According to MACE-MPA-0 (machine-learned potential), TaRhP in Pnma has an average volume per atom of 14 Å³/atom. At the DFT (LDA) level, AgHg₂AlTe₄ in I4̄2m shows an average volume per atom of 31 Å³/atom. At the DFT-r2SCAN level, Cs2Pt3Te4 in Fmmm shows an average volume per atom of 35 Å³/atom. At the DFT-PBEsol level, V₇Cr in I4/mmm shows an average volume per atom of 13 Å³/atom.